DFT results

| Formula | Space group | System | Method | Remark | Result |
|---|---|---|---|---|---|
| Ca1 Cu1 Ga2 Pt1 | P4/nmm, tetragonal | (100) face, 8.5 Å thick | SG4 | doubtful: it includes the strain energy of another functional's geometry | surface energy 1.16 J/m2 |
| Ag1 As1 S1 | Pnma, orthorhombic | (001) face, 5.9 Å thick | HISS | - | theoretical band gap 0.00 eV |
| Au1 Fe1 Pt2 | - | (11-20) surface slab, approx. thickness 8 Å, Li instead of the outermost Au | PBEsol | - | mean distance to the nearest neighbour 2.585 Å; height between the outermost atoms 7.194 Å; distance from a replaced site to the nearest atom of the rest of the film 2.708 Å |
| Cs2CdGeTe4 | I-42m | (100) surface, 9.0 Å film | HISS+SOC | - | ionization potential 5.66 eV |
| In4Bi | C2/m | - | r2SCAN | - | formation energy 0.03 eV/atom |
| Ba2 Ga10 Ir1 Rh3 | Cm, monoclinic | - | HSE06 | - | density of states within about 0.4 eV of the Fermi level 0.370 states/eV per atom; energy of mixing from BaIr2Ga5 and BaRh2Ga5 in the Immm structure -0.090 meV/atom |
| Sr2Ru3O8 | C2/m | (110) surface, 16.2 Å film | HSE06 | - | largest spin moment on one atom 1.380 μB |
| Ti3 W4 | R-3m, rhombohedral | (0001) face, 6.3 Å thick | r2SCAN | - | work function 4.35 eV |
| Au4 Cu3 | I4/mmm, tetragonal | (100) face, 7.3 Å thick | r²SCAN+SOC | - | work function 4.73 eV |
| MgY2HfO6 | R3 | S substituting for O (site 1 of 2), 1 in 24 | HSE06 | - | theoretical widest gap near the Fermi level 5.583 eV; theoretical gap between filled and empty levels 5.583 eV |
| Al2Si2P3Br3 | P31m | sheet, 2 layers | mTASK | doubtful | ionization potential 6.52 eV |
| Ag2 Au3 In4 | P3m1, trigonal | neutral In-on-Au antisite (next to 4 Ag and 4 In), 36-atom supercell | r²SCAN+SOC | - | density of states within about 0.4 eV of the Fermi level 0.331 states/eV per atom |